ordered GaTe0.5Se0.5 (Cm), two-dimensional (2D) nanosheet, 1L; PBE+D3(BJ) (remark: doubtful); IP: 5.05 eV
HfSiC2 (11-20) surface (P3m1), 6.7 Å thin film; PBE; IP: 3.81 eV
beta-Zn2V2O7 (C2/m), (110) surface, 15.1 Å film; PBEsol; IP: 7.41 eV
gamma-TaNO (001) surface, 19.3 Å thin film; PBE; IP: 6.04 eV